compound  symmetry  system  theory  remark  result
CsKHgF6  P3m1  on the lattice of CsRbHgF6  LDA  doubtful: the average over energy may be far from the value at the Fermi level itself, and can even change the other way  density of states within about 0.2 eV of the Fermi level 1.018 states/eV per atom
PtCuMo4Nb2  Pmmm  -  r2SCAN  -  density of states within about 0.2 eV of the Fermi level 1.029 states/eV per atom
SnRh2Ba  R-3m  -  WC  -  density of states within about 0.2 eV of the Fermi level 0.732 states/eV per atom; mean Fermi velocity 4.173 10⁵ m/s
Zn2Ag2Eu  I4/mmm  -  LDA+U+SOC  -  density of states within about 0.2 eV of the Fermi level 0.499 states/eV per atom; largest spin moment on one atom 6.713 μB; largest orbital moment on one atom, in size 0.038 μB